Simulation summary

With DFT (r2SCAN), we obtain for H bound to the Si vacancy in TiSi2 (Cmcm) (the lowest of the inequivalent Si sites, H next to 3 Ti and 3 Si) a lowest of the three local vibrational mode energies of H (host atoms fixed) of 89 meV, a H vibrational energy ħω (middle of three modes, frozen host lattice) of 97 meV and a highest vibrational mode energy ħω of H (host atoms fixed) of 102 meV.

With DFT-PBEsol, we obtain for a rock-salt MgO supercell with 1 of its 16 Mg atoms replaced by Be ((111) film at -1% biaxial strain, space group Cm, pseudocubic axes a ≤ b ≤ c) (remark: the same calculation in PBEsol on the r2SCAN+rVV10 structure missed its lab check) an a-axis high-frequency permittivity ε_∞ of 3.18, an electronic dielectric constant ε_∞ along b of 3.18 and an optical dielectric constant along the c axis of 3.19.

Calculations on the H(i)–Ga(Si) pair in low quartz (SiO2) (charge -1, spin 1/2, about C1 symmetry, nucleus: O with 2 Si at 1.61 to 1.62 Å, 3.27 Å from the atom with the most spin) with DD-PBE0 on HSE06 geometries (remark: this charge is never the stable one) yield an isotropic hyperfine parameter a for ¹⁷O of -14.5 MHz, an anisotropic ¹⁷O hyperfine coupling constant b (A∥ = a + 2b) of -1.62 MHz, a quadrupolar coupling constant χ of oxygen-17 of -5.46 MHz and a Voronoi spin population of the atom of 0.024 electrons.

With rev-vdW-DF2 on r2SCAN+rVV10 geometries, we obtain for the reaction Si-CH3 + HBr → Si-Br + CH4 of one molecule with one Si-CH3 bond in amorphous organosilicate dielectric (SiCOH) averaging 0.67 methyl groups per silicon atom (simulated as Si27C18O45H54) (at one 1.83 Å bond picked for a low transition state, with the attacked Si bonded to 3 O and 1 C, and the leaving C to 3 H and 1 Si at angles of 110°, 110° and 113° to the bond) (remark: not checked against measurements; the glass is a bond-switching model) a relative energy ΔE of the reactant complex (free gas + empty glass = 0) of -0.30 eV.

With transition-state theory on rev-vdW-DF2//r2SCAN+rVV10, we obtain for the reaction Hf(NMe2)4 → HfC8H24N4(H2)* (in which the surface's O-H bond parts, with what it took from the surface in brackets; Hf(NMe2)4 = tetrakis(dimethylamido)hafnium) at a full inhibitor layer of acetic acid (bound by AcOH + OH* → C2H3O2* + H2O; 3.4 per nm²), less one molecule per cell, on amorphous WO3 with 4.1 OH per nm² (a model of tungsten's native oxide) (1.46 nm² cell, gas at 10 Pa) (remark: not checked against measurements; one patch of a glass that a learned potential made; with estimated vibrations) a log10 of the net turnover frequency in s⁻¹ at 150 °C, neglecting competing reactions of -0.7, a log10 of the net turnover frequency in s⁻¹ at 250 °C, neglecting competing reactions of -1.6 and a log10 of the net turnover frequency in s⁻¹ at 350 °C, neglecting competing reactions of -2.2.

Calculations on the reaction SiCl3OC(CH3)(CHC(CH3)(O))* → acac* + SiCl3* on Si-terminated PtSi(011) (axes b < a < c) (acac: acetylacetonate) with harmonic transition-state theory on rev-vdW-DF2 (remark: this method missed its lab check on barriers; a lower, chelated state may have been missed; only an estimate, as no saddle converged) yield a log10 of the rate constant of the forward reaction in s⁻¹ at 200 °C of -0.5, a log10 of the rate constant of the forward reaction in s⁻¹ at 300 °C of 1.9 and a log10 of the rate constant of the forward reaction in s⁻¹ at 400 °C of 3.6.

With B2GP-PLYP-D3(BJ)//ωB97X-D3(BJ), we obtain for the gas-phase dissociative electron attachment e⁻ + GaMe3(PMe3) → GaMe2(PMe3) + CH3⁻ (remark: not checked against measurements) a reaction threshold energy from thermochemistry at 0 K of 3.26 eV.

Calculations on the surface reaction CH2CHCHCH* + O* ⟶ CH2CHCCH* + OH* on the Ru(10-15) slab with harmonic transition-state theory on RPBE//rev-vdW-DF2 yield a log10 of the forward reaction rate per site in s⁻¹ at unit coverages and 200 °C of -4.1, a log10 of the forward reaction rate per site in s⁻¹ at unit coverages and 300 °C of -1.1, a log10 of the forward reaction rate per site in s⁻¹ at unit coverages and 400 °C of 1.0 and a common logarithm of the rate constant of the back reaction in s⁻¹ per site, at 300 °C and unit coverages of -2.1.

Calculations on the reaction cyclo[CH2CH2CH2CH2CHCH]* → cyclo[CH2CH2CH2CHCHCH]* + H* on Mo(111) with rev-vdW-DF2 (remark: this method missed its lab check) yield an E_TS − E_IS, with the adsorbed reactant as initial state of 0.28 eV and a saddle-point energy with respect to the gaseous reactant of -1.32 eV.

With r2SCAN+rVV10//rev-vdW-DF2, we obtain for the conversion of adsorbed Ti(NH)F3 to adsorbed Ti(HF)NF2 on the N/Ti-terminated TiN(100) surface (remark: this method puts whole depositions too far uphill; a bond is so stretched that an adsorbate may be little more than its pieces) a reaction energy at infinite separation of the adsorbed species of 2.45 eV.

Calculations on alpha-WSi2 (r2SCAN structure) with r2SCAN + Boltzmann transport with a constant mean free path (remark: not checked against measurements) yield a transverse ordinary magnetoresistance Δρ/ρ_0 (three-axis mean, B × mean free path = 100 T·nm) of 0.40 %, a transverse ordinary magnetoresistance Δρ/ρ_0 (three-axis mean, B × mean free path = 1000 T·nm) of 26 %, an orbital LMR at B × MFP = 100 T nm (mean of three axes) of 0.011 % and an orbital LMR at B × MFP = 1000 T nm (mean of three axes) of 0.51 %.

With CCSD(T)//ωB97X-D3(BJ), we obtain for the gas-phase ion-pair formation e⁻ + Al(allyl)Me2 → AlMe2⁺ + allyl⁻ + e⁻ (remark: not checked against measurements) a reaction threshold energy from thermochemistry at 0 K of 8.65 eV.